DFT results

Calculations on the SiBr3N(CH3)2 adsorbate on a Si/Ti-terminated (131) slab of C54-type TiSi2 (bulk axes a < b < c) with detailed balance with unit sticking on r2SCAN+rVV10//rev-vdW-DF2 (remark: the same calculation in rev-vdW-DF2 missed its lab check on binding energies; some starts fell apart, so it may be short-lived) yield a log10(k_des/s⁻¹) at 200 °C of 3.8, a log10(k_des/s⁻¹) at 300 °C of 6.2 and a log10(k_des/s⁻¹) at 400 °C of 7.8. Calculations on Bi_4/θ-TaN(0001) with 1 ML NH occupying the next N sites (lowest-energy geometry found, no chemical reaction with the support) with RPBE (remark: the same calculation in r2SCAN+rVV10 missed its lab check; an idealized termination) yield an E_b/n relative to isolated gas-phase atoms (positive = bound) of 1.93 eV and a reaction energy for dissociation into adsorbed fragments of 2 and 2 atoms of 2.69 eV. Calculations on an O atom (bonded to 1 Ga at 1.81 Å, 1 Al at 1.83 Å and 1 Mg at 1.94 Å; bonded to the added Mg; 0.3 Å into the amorphous Al2O3 from the interface) at a Ga dangling bond (backed by two As and one O) with Mg in place of the Ga (charge +2; 0.2 Å into the amorphous Al2O3 from the interface) in a stack of Al2O3 on Ga-terminated GaAs(001) with r2SCAN ΔSCF on HSE06 geometries (remark: atoms' shifts narrowly missed their lab check; one small model of the interface; includes a wider rearrangement of the stack; atoms move off their sites; the defect has rebonded away from its first site) yield an O 1s core-level shift relative to the same atom in the defect-free structure of 0.94 eV. With ωB97M-V/SMD//B3LYP-D4, we obtain for the SiH2(SiH3)-H + H2SO5 reaction (aqueous Si-H oxidation, cluster model of Si) (one-step oxidation mechanism, with 3 additional explicit waters, etchant as a preformed complex at 1 M) (remark: this method missed its lab check; the change with temperature is unreliable; B3LYP-D4 and ωB97M-V disagree, so the saddle may be misplaced; probably too high, as this functional overestimates saddles with a long O-O bond) a Gibbs free energy of activation ΔG‡ at 80 °C for the greatest climb from the reactants or any previously reached minimum of 150.9 kJ/mol, a log10 of the pseudo-first-order Eyring rate constant per bond in s⁻¹ at 80 °C and 1 mol/L preassociated etchant of -9.4, a Gibbs free energy of activation ΔG‡ at 130 °C for the greatest climb from the reactants or any previously reached minimum of 157.9 kJ/mol and a log10 of the pseudo-first-order Eyring rate constant per bond in s⁻¹ at 130 °C and 1 mol/L preassociated etchant of -7.5. With r2SCAN ΔSCF, we obtain for Pt on Si's site next to Te on Si's site in diamond cubic Si (Fd-3m) (charge 0, atom: Si with 1 Pt at 2.31 Å and 3 Si at 2.32 to 2.33 Å, 2.3 Å from the defect) (remark: such values missed their lab check; the ground state's spin is unsure; one k-point can split like atoms by about 0.3 eV; the frozen core may make Si's shifts 10 to 20% too large) a ΔBE(Si 2p) vs. defect-free bulk of -0.76 eV, an initial-state contribution to the Si 2p core-level shift relative to the perfect crystal of -0.73 eV and a final-state term of the Si 2p CLS (referenced to the defect-free bulk) of -0.03 eV. Calculations on the band of the O-H stretch of hydrogen-bonded OH bonded to two Hf (the lower in wavenumber of 2 such; one mode per cell) at the reacting site before the step O-H* + O-MoO2Cl* → (O)2MoO2* + HCl (earlier: MoO2Cl2 binds at O-H and loses Cl as HCl) on OH-covered monoclinic HfO2(-111) (2.3 terminal OH nm⁻², 2.3 bridging OH nm⁻²) (computational cell 1.3 nm² in area) with PBEsol (remark: not checked against measurements; other bonds also changed, which the equation doesn't show) yield an infrared intensity per cell for polarization perpendicular to the surface of 27 km/mol. Calculations on a silicon vacancy (V_Si) in the vicinity of the Si(001)-Si4O5N2 interface (distance from interface 1 into the Si: 3.4 Å) with TASK (remark: one site in one model; a nearby site is lower; a lower state of another sort isn't counted; a broken-symmetry spin state; the same calculation in HSE06 missed its lab check) yield an ε(0/-1) − E_VBM, Si of 0.54 eV. With r2SCAN on HSE06 geometries, we obtain for Al on Zr's site next to a vacancy of O in monoclinic ZrO2 (P21/c) (charge +2, spin 1/2, on the O site with 3 Zr at a mean 2.09 Å, about C1 symmetry, nucleus: Zr with 7 O at 2.04 to 2.28 Å, 4.73 Å from the atom with the most spin) (remark: the isotropic part lacks core polarization; in a test radical the isotropic part was over 25% off the all-electron value) a Zr-91 spin-dipolar hyperfine constant A_dip (A∥ = A_iso + 2A_dip) of -1.41 MHz. With rev-vdW-DF2, we obtain for NH3* dissociation into NH2* + H* on the Ru(10-15) surface at an acac coverage of 1.8 nm⁻² (1.69 nm² cell, acac: acetylacetonate) (remark: this method missed its lab check on clean surfaces' barriers; the clean surface's cell may differ in width) an E_TS(covered) − E_TS(clean), both relative to the gas phase of -0.02 eV. With optB88-vdW on rev-vdW-DF2 geometries, we obtain for an ordered monolayer of the sulfonic acid C12H26O3S (R-SO3H → RSO3* + ½ H2, R = dodecyl) on adsorbate-free Pt(111) surface (areal density 3.75 nm⁻², 1-molecule supercell) (remark: not checked against measurements; noisy by about 0.05 eV) a work function of the bare surface of 6.00 eV. With LAK on r2SCAN geometries, we obtain for a Ga atom (bonded to 4 O; 2.43 Å from the defect) at interstitial H (charge +1; as a hydroxyl; nearest metals Ga at 2.4 Å, Ga at 2.4 Å, Ga at 2.4 Å, Ga at 2.5 Å and Ga at 2.9 Å) in amorphous Ga-Zn oxide (Ga:Zn = 5:1) (remark: such values missed their lab check; a learned potential made the glass) a C_Q (e²qQ/h) of ⁷¹Ga of -23.3 MHz. With RPBE, we obtain for Si-for-Ir substitution at the CSL interface of IrAl(110) and WC-type TaN(0001) (Ta-terminated) (area per solute 1.14 nm², supercell with 9:16 surface cells, rotation angle 5.9°, in-plane strains in TaN of -0.4% and -4.2%) (remark: the same calculation in r2SCAN missed its lab check; an idealized interface, with no sites tried inside the TaN; the conductor would break within itself first) a Rice-Wang ΔW_sep per solute, solute retained on the cleaved TaN surface (< 0 embrittling) of -0.87 eV. Calculations on an extra Cl atom in amorphous Mo2C (in one cell, at the most stable site, with nearby atoms Mo 2.34, Mo 2.41, Mo 2.44, Mo 2.54, Mo 2.70, Mo 2.95, Mo 2.99 Å away) with r2SCAN (remark: a most stable site has a host atom moved to another place, and a lower one may have been missed; a learned potential made the glass) yield a frequency of the lowest of three localized Cl vibrations with the host held fixed of 213 1/cm, a Cl local vibrational mode (LVM) frequency (middle of three, fixed host) of 256 1/cm and an ω_max of the three Cl vibrational modes in the frozen-host approximation of 352 1/cm. With r2SCAN-D4/SMD//B3LYP-D4, we obtain for cleavage of the SiHF-Si back bond (the Si-Si bond) by aqueous HF2⁻ and NH4⁺ on an edge of a ten-atom Si cluster capped with H, representing a Si(100) face (1 M pre-complexed etchant, +3 explicit H2O, associative route) (remark: this method missed its lab check) a Gibbs free energy of activation ΔG‡ at 25 °C for the greatest climb from the reactants or any previously reached minimum of 59.9 kJ/mol and a log10 of the pseudo-first-order Eyring rate constant per bond in s⁻¹ at 25 °C and 1 mol/L preassociated etchant of 2.3. Calculations on an extra La atom in amorphous Pd80Si20 (relaxed from the largest voids, mean over sites) with r2SCAN (remark: a learned potential made the glass) yield an atoms-in-molecules (AIM) charge on La at the saddle of the easiest diffusion jump of 1.53 e, a La Bader volume in the transition state for the lowest-barrier migration hop of 18.7 Å3, a local magnetic moment of La at the transition state of the lowest-barrier jump of 0 μ_B and a minimum La–neighbour separation at the saddle point of the most facile hop of 2.70 Å. Calculations on the point defect Ba(Al) in Al4Sb3As (P-43m, #215) (ordered compound, μ_i set to the pure elements) with HSE06 (remark: not checked against measurements) yield a defect formation energy E^f for a mid-gap Fermi level of 0.99 eV, a stable charge state q at midgap E_F of -1 e, a formation energy (charge 0, Fermi level at VBM) of 1.17 eV and a formation energy (charge -1, Fermi level at VBM) of 1.70 eV. With r2SCAN on HSE06 geometries, we obtain for the Si(Al)–Y(Al) center in aluminium nitride (charge 0, spin 1/2, about C1 symmetry, nucleus: Al with 4 N at 1.88 to 1.90 Å, 5.28 Å from the atom with the most spin) (remark: the isotropic part lacks core polarization) an a_iso(²⁷Al) of 27.7 MHz and a ²⁷Al anisotropic hyperfine constant b (A∥ = a + 2b) of 1.05 MHz. Calculations on polar orthorhombic (Pca21) HfO2 with Gd on 6.25% of the cation sites and compensating vacancies on 1.56% of the O sites (clamped to the polar phase's (001) plane at 0% biaxial strain, in its own lowest orientation, one quasi-random Hf30Gd2O63 cell) with LDA (remark: not checked against measurements) yield an energy relative to the polar orthorhombic Pca2_1 film of 0.0 meV per formula unit. With PBEsol on r2SCAN+rVV10 geometries, we obtain for a freestanding anatase (I41/amd) TiO2 (101) slab with 6 cation layers (p(2×1), clean surfaces, 1 substitutional La at Ti sites with 1 F at O sites per 39 Å² cell, dopants in the second cation layer from the surface) (remark: the same calculation in r2SCAN+rVV10 missed its lab check) a seg. energy w.r.t. mid-film (negative means favorable) of -0.186 eV per La. With rev-vdW-DF2, we obtain for the band of the Si-O stretch of OH bonded to Si (mixed with the motion of the slab's own bonds; bend of OH bonded to Si; 5 modes per cell) at the reacting site before the step O-H* + HfCl4 → O-HfCl3* + HCl on amorphous SiO2 with 4.1 OH per nm² (1.5 nm² cell) (remark: one small patch, and a learned potential made the glass) an average interatomic distance in the bonds that stretch of 1.632 Å. With PBEsol on HSE06 geometries, we obtain for Sn on Ga's site next to a vacancy of Ga in zinc-blende GaAs (F-43m) (charge 0, spin 1, about Cs symmetry, nucleus: As with 4 Ga at 2.45 to 2.48 Å, 6.84 Å from the atom with the most spin, mean of 2 alike) (remark: probably depends on the cell's size; the isotropic part lacks core polarization; in a test radical the isotropic part was over 25% off the all-electron value) a ⁷⁵As isotropic hfcc of 5.62 MHz and a ⁷⁵As dipolar hyperfine coupling A_dip (A∥ = A_iso + 2A_dip) of 7.54 MHz. Calculations on an O atom (bonded to 2 In, 1 Ga and 1 Zn; 3.53 Å from the defect) at interstitial H (charge -1; as a hydroxyl; nearest metals Ga at 2.4 Å, Ga at 2.8 Å, Zn at 2.8 Å, In at 2.9 Å and In at 3.1 Å) in non-crystalline In–Ga–Zn oxide with [In]:[Ga]:[Zn] = 2:3:1 with HSE06 on r2SCAN geometries (remark: such values missed their lab check; a learned potential made the glass; it may ionize in a larger cell; metals trap two of the electrons, and in HSE06 such forms are almost never as stable as charge +1; includes a lasting rearrangement of the glass) yield a nuclear quadrupole coupling constant C_Q of ¹⁷O of 3.62 MHz. With r2SCAN on HSE06 geometries, we obtain for the Mg(Ga)–S(O) center in beta-gallium sesquioxide (charge 0, spin 1/2, on the O site with 3 Ga at a mean 1.91 Å and the Ga site with 6 O at a mean 2.00 Å, about C1 symmetry, nucleus: Ga with 5 O at 1.93 to 2.08 Å and 1 S at 2.33 Å, 2.33 Å from the atom with the most spin) (remark: this charge is never the stable one) a nuclear quadrupole coupling constant (NQCC) of gallium-69 of -6.14 MHz and an atomic spin population (Voronoi partitioning) of -0.004 electrons. Calculations on an In vacancy near the interface of Al2O3 on In-terminated InP(001) (distance into InP from interface 1 of 0.2 Å, interface 1 being the upper (001) face of InP with cation termination, against Al2O3, neighbours 3 O + 2 P) with HISS (remark: one site in one model; the defect moves or rebonds away from this site; includes a wider rearrangement of the stack; the same calculation in HSE06 missed its lab check) yield an effective Hubbard correlation energy U of the defect at charge +2 of -1.75 eV and an effective Hubbard correlation energy U of the defect at charge +1 of 3.25 eV. Calculations on an O atom (bonded to 3 In; 2.63 Å from the defect) at an O vacancy holding one H (charge -1; as H on metal; the missing O was bonded to 1 In and 2 Ga; nearest metals Ga at 1.6 Å, In at 1.7 Å, Ga at 2.1 Å, In at 3.5 Å and In at 3.6 Å) in non-crystalline In–Ga–Zn oxide with [In]:[Ga]:[Zn] = 4:1:1 with r2SCAN (remark: such values missed their lab check; a learned potential made the glass; it may ionize in a larger cell; metals trap two of the electrons, and in HSE06 such forms are almost never as stable as charge +1) yield a nuclear quadrupole coupling constant C_Q of ¹⁷O of 4.77 MHz and an electric field gradient asymmetry parameter of 0.40. Calculations on the aqueous oxidation of the Si-Si bond of Si(SiH3)(OH)2-SiH3 (a cluster model of silicon) by HO2⁻ (2 further explicit waters, etchant at 1 mol/L, multistep oxidation) with PBE0-D3(BJ)/SMD//B3LYP-D4 (remark: this method missed its lab check; the change with temperature is unreliable) yield a decadic logarithm of the Eyring–Polanyi rate per bond in s⁻¹ at 80 °C with etchant at 1 mol dm⁻³ of 8.3. Calculations on a free-standing (001) slab of monoclinic (P21/c) ZrO2 with 6 cation layers (1 Sn (on Zr) per 54 Å² 2×1 cell, clean faces, dopants at the film centre) with one-shot HSE06 on r2SCAN+rVV10 orbitals and geometries (remark: not checked against measurements) yield a solution energy (taking up rutile SnO2 and giving off monoclinic ZrO2) of 0.399 eV per Sn. Calculations on adsorbed Co(CO)3(NO) on CoSi(100) (mixed Co/Si termination, I precoverage 4.3 nm⁻²) (slab area 1.17 × 10⁻¹⁴ cm² per cell) with rev-vdW-DF2 (remark: this method missed its lab check on clean surfaces; the surface itself rearranges; an adsorbed state may be short-lived) yield an adsorption energy ΔE_ads (exothermic negative) of -1.73 eV. Calculations on a hydroxyl's O at interstitial H (charge +1) in amorphous In-Zn oxide (In:Zn = 2:1) with r2SCAN (remark: such values missed their lab check; a learned potential made the glass; some sites aren't minima in HSE06; some sites include a lasting rearrangement of the glass) yield a ¹⁷O NQCC magnitude abs(C_Q), averaged over the 10 sites where it is bonded to 3 In of 5.43 MHz, a mean absolute nuclear quadrupole coupling constant C_Q of oxygen-17 across the 3 sites bonded to 1 indium and 1 zinc neighbours of 6.07 MHz and a mean absolute nuclear quadrupole coupling constant C_Q of oxygen-17 across the 4 sites bonded to 1 indium and 2 zinc neighbours of 4.98 MHz. Calculations on O diffusion along the Σ3 (111)[1-10] symmetric tilt grain boundary in bcc W with r2SCAN (remark: this method missed its lab check) yield a sum of migration energy along [1-10] and any defect formation energy of 1.56 eV, a sum of migration energy along [11-2] and any defect formation energy of 1.56 eV, an activation energy in the easiest direction minus the bulk value of 1.39 eV and a Q_gb − Q_v + E_seg (minimum over directions, E_seg < 0 for segregation) of -2.39 eV. With r2SCAN+rVV10, we obtain for O/Cl-Ge(111) (one Cl atop every surface Ge, 2.4 O per nm²) (periodic surface cell, 1.25 nm² in area) (remark: a rebuilt layer, which a real surface needn't reach) an average Bader effective charge of introduced O bonded to 2 Ge, at least one at a height exceeding 0.6 Å above that O of -1.30 e and a mean length of the bonds from added O to its Ge neighbours (2 bonded, one or more over 0.6 Å higher than the O) of 1.794 Å. Calculations on an ordered monolayer of the carboxylic acid C12H24O2 (R-COOH → RCOO* + ½ H2, R = undecyl) on clean RuAl(110) (areal density 5.32 nm⁻², 2-molecule supercell) with rev-vdW-DF2 (remark: this kind of calculation missed its lab check; r2SCAN+rVV10's magnetism here may be an artefact; such tilts were far too large) yield an avg. tail tilt vs. surface normal of 28 deg.